First-principles data

## Ba on 6H-SiC(000-1)
r2SCAN with HSE06 band edges results
remark: this method failed its lab check
Schottky barrier height for electrons: 2.26 eV
Schottky barrier height for holes: 0.65 eV

## TaIr<sub>3</sub>(100)/BaSrTi<sub>2</sub>O<sub>6</sub>(110) [perovskite (100)] contact
r2SCAN+rVV10 with HSE06 band edges results
remark: this method failed a lab check: a barrier's change between two metals on one substrate
Schottky barrier height for electrons: 0.33 eV
Schottky barrier height for holes: 2.98 eV